Calculated properties

optB88-vdW//rev-vdW-DF2 run on AlH₂I adsorbed on the Al/Co-terminated CoAl(110) surface (remark: the same calculation in rev-vdW-DF2 missed its lab check on binding energies; some starts fell apart, so it may be short-lived) finished: harmonic free energy of adsorption at 10 Pa (200 °C) = -2.20 eV, harmonic free energy of adsorption at 10 Pa (300 °C) = -1.95 eV, harmonic free energy of adsorption at 10 Pa (400 °C) = -1.71 eV
HSE06 run on S_i within the layer of freestanding monolayer WS₂ (2H phase) under a biaxial compressive strain of 2% (remark: the same atoms are lower as another defect; not checked against measurements) finished: formation energy when neutral (from α-S) = 8.28 eV, formation energy when neutral (W-rich) = 9.63 eV, formation energy when neutral (S-rich) = 8.28 eV
r2SCAN+rVV10 run on Cu(111) with an adatom, reaction CuCl(PF3)* → CuCl(PF3)(g) at the added Cu atom (originally bonded to 3 Cu), 1.37 nm² cell (remark: not checked against measurements) finished: desorption energy of the etch product = 1.97 eV
r2SCAN+rVV10 run on stack of α-In2Se3 (fourfold side down), α-In2Se3 (fourfold side up) and α-In2Se3 (fourfold side down) (bottom to top) in AbBcA BaCcB CaAbC stacking, atomic planes listed from the bottom, A/B/C for anions and a/b/c for cations (remark: not checked against measurements) finished: mean electrostatic potential at layer 2's atoms minus layer 1's (from the bottom) = 23.9 mV, electron transfer upward from layer 1 to layer 2 = -0.66 ×10¹² cm⁻², mean electrostatic potential at layer 3's atoms minus layer 2's (from the bottom) = -13.9 mV, electron transfer upward from layer 2 to layer 3 = 0.39 ×10¹² cm⁻²
HSE06 on r2SCAN geometries run on In-Ga-Zn oxide (amorphous, 3:1:2 metal atomic ratio), In atom (neighbours O at 2.05, 2.08, 2.14, 2.17 and 2.19 Å; nearest metal In at 3.36 Å; 5.17 Å from the defect) at an O vacancy (charge +1; the missing O was bonded to 1 In, 1 Ga and 2 Zn; nearest metals Ga at 1.8 Å, In at 2.0 Å, Zn at 2.6 Å, Zn at 2.8 Å and Zn at 2.9 Å) (remark: a learned potential made the glass; the structure isn't a minimum in HSE06; this form is never the stable one in HSE06) finished: net s spin on the atom (in its PAW sphere) = 0.002 electrons, net p spin on the atom (in its PAW sphere) = 0.002 electrons, net d spin on the atom (in its PAW sphere) = 0.001 electrons
r2SCAN run on tetragonal Ru₂Al₃ (space group I4/mmm) finished: lattice constant a = 3.0771 Å, lattice constant c = 14.286 Å
LAK on r2SCAN geometries run on In-Ga-Zn oxide (amorphous, 5:1:3 metal atomic ratio), O atom (bonded to 2 In, 1 Ga and 1 Zn at 1.95 to 2.32 Å), defect-free, melt-quenched sample 1 (remark: such values missed their lab check; a learned potential made the glass) finished: quadrupole coupling C_Q of ¹⁷O = 1.28 MHz
PBEsol ΔSCF on r2SCAN+rVV10 geometries run on 0.5 ML O(3-fold hollow)/Mo(110)-(2×1), O atom (bonded to H and C, and to 2 Mo of the surface) of intact adsorbed hexafluoroacetylacetone (enol), surface coverage 0.89 nm⁻² (remark: not checked against measurements; at best metastable, as a reacted form is lower) finished: core-level O 1s binding-energy shift (relative to O bonded to H and C in gaseous Hhfac, after adding the adsorbate-free surface's work function) = -1.41 eV
PBEsol ΔSCF on r2SCAN+rVV10 geometries run on clean (111) surface of rhodium, N atom (bonded to 2 N, and to Rh of the surface) of intact adsorbed benzotriazole, surface coverage 1.01 nm⁻² (remark: not checked against measurements) finished: core-level N 1s binding-energy shift (relative to N bonded to 2 N in gaseous benzotriazole, after adding the adsorbate-free surface's work function) = -1.58 eV
r2SCAN+rVV10 run on bare anatase TiO2(101), reaction Ti(acac)2* + Hacac(g) → Ti(acac)3* + H* (on O) at a top Ti atom (originally bonded to 5 O), 1.55 nm² cell (remark: not checked against measurements; a state may be metastable; crowded by its periodic images) finished: reaction energy of the ligand's uptake = -0.63 eV
r2SCAN-D4//ωB97X-D3(BJ) run on gaseous CuCp(CNMe), name: (cyclopentadienyl)(methyl isocyanide)copper (remark: not checked against measurements; the ion is at best metastable; a dipole-bound anion wouldn't show in this basis) finished: adiabatic electron affinity = 0.05 eV
RPBE run on Al substituting for Cu at the coincidence interface of Al-terminated θ-CuAl2(001) with TiN(001), interface supercell with 1:4 surface cells, twist 0°, TiN strain components 0.3% and 0.3%, 1 antisite atom per 0.72 nm² (remark: not checked against measurements; an idealized interface, with no sites tried inside the TiN) finished: segregation energy from a substitutional site in bulk CuAl2 (negative if bound) (most stable site) = 0.29 eV